DFT results

Ga3P2As in I-4m2, No. 119 / PBE / ρ_calc 4.404 g cm⁻³ / mean nearest-neighbour (NN) spacing 2.407 Å / cell parameter a 3.950 Å / c 16.72 Å / average distance from the Ga site to its 4 nearest neighbors 2.418 Å
ordered CoGe0.25Si0.75 in R3, No. 146, +1.5% uniaxial strain along [0001] / PBEsol / min. optical phonon freq. at Γ (imag. as negative) 180.8 cm-1
MgTaNbO6 in P-421m, No. 113 / optB86b-vdW (remark: doubtful: it includes the strain energy of another functional's geometry) / E_f -2.96 eV per atom
zirconium(III) nitride in Fm-3m, No. 225, on the lattice of TiN / PBE / electronic DOS in a window of about ±0.2 eV centered on the Fermi energy 0.264 states/eV per atom / mean carrier speed at the Fermi energy 12.01 10⁵ m/s
ordered Hf0.4Zr0.6O2 in I4/mmm, No. 139, -1% biaxial strain in the (001) plane / MACE-MPA-0 (machine-learned potential) / strain energy per atom 4.245 meV atom⁻¹ / avg. in-plane stress (+ = tension) -6.164 GPa
ZrRuCo5Ge6 in Cmm2, No. 35, +3% biaxial strain in the (010) plane, other dimensions held / PBEsol / mean nearest-neighbour (NN) spacing 2.487 Å / minimum distance from Zr to its nearest neighbors 2.701 Å / longest Zr–X distance (X = first-shell neighbor) 3.275 Å
BiSb3SeTe5 in Cm, No. 8, +0.8% biaxial strain in the (010) plane / PBE+D3(BJ) / cell parameter a 20.10 Å / b lattice parameter 4.238 Å / c 7.443 Å / ρ_calc 6.816 g cm⁻³ / mean nearest-neighbour (NN) spacing 2.979 Å / minimum distance from Sb to its nearest neighbors 2.830 Å
ordered Sn0.25Ge0.75 in P-4m2, No. 115, +1% biaxial strain in the (100) plane / LDA / electronic DOS in a window of about ±0.2 eV centered on the Fermi energy 0.039 states/eV per atom / strain energy per atom 2.073 meV atom⁻¹ / avg. in-plane stress (+ = tension) 1.361 GPa
4H-zinc monosulfide in P63mc, No. 186, started as P63mc (form 2) / TPSS (remark: doubtful: it includes the strain energy of another functional's geometry) / energy per atom referenced to form 1 in space group P63mc 0.05 meV atom⁻¹
BaIn2Si2 in P4mm, No. 99 / PW91 / volume per atom 32.4 Å³/atom
HfTiCr2N4 in P2/m / SevenNet-l3i5 (machine-learned potential) (remark: without LO-TO splitting) / highest phonon wavenumber at q = 0 (without LO–TO splitting) 535 cm-1
Cs2LiGaBr6 in P4/mmm, No. 123 / SevenNet-l3i5 (machine-learned potential) (remark: without LO-TO splitting) / highest phonon wavenumber at q = 0 (without LO–TO splitting) 271 cm-1
MnFe2Pt4Ni5 in Pmm2, No. 25, +2% biaxial strain in the (100) plane, other dimensions held / LDA / mean nearest-neighbour (NN) spacing 2.565 Å / minimum distance from Fe to its nearest neighbors 2.525 Å / longest Fe–X distance (X = first-shell neighbor) 2.719 Å
Mg2InVO6 in Cc, +3% biaxial strain in the (001) plane / WC / calculated lowest direct bandgap 1.845 eV
ordered Ta0.25Nb0.75As0.5P0.5 in Pmm2, No. 25, +2.4% uniaxial strain along [001], other dimensions held / r2SCAN / mean nearest-neighbour (NN) spacing 2.576 Å / minimum distance from Ta to its nearest neighbors 2.546 Å / longest Ta–X distance (X = first-shell neighbor) 2.621 Å
CrMn3Ge4 in R3, No. 146, -1.2% uniaxial strain along [0001] / PBEsol / magnetization M 0.84 μB per atom
Si2CGe in Pmn21, No. 31, -2.25% biaxial strain in the (001) plane / PBE / electronic DOS in a window of about ±0.2 eV centered on the Fermi energy 0.134 states/eV per atom / avg. in-plane stress (+ = tension) -4.667 GPa
Cd3Bi2S2Cl8 in C2/m, No. 12 / r²SCAN+rVV10 / E_f -1.10 eV per atom
Na3ZnYSe4 in P-43m, No. 215 / HSE06@PBE / calculated band gap E_g 2.31 eV
ZrTi7Si8 in Amm2 / r²SCAN+rVV10 / calculated band gap E_g 0.00 eV
RhCoAs in Pnma, No. 62 / PBEsol / electronic DOS in a window of about ±0.4 eV centered on the Fermi energy 0.859 states/eV per atom / spin polarization near the Fermi level -21.44 % / largest local spin magnetic moment μ_spin 0.358 μB
ScB2N3 in Fmm2 / r2SCAN / conduction-band effective mass 0.53 m_e
Ga5Sb4Bi in I-4m2, No. 119 / PBE / E_f -0.12 eV per atom
germanous oxide in R-3m, No. 166, on the lattice of NiO / HSE06 / calculated band gap E_g 0.00 eV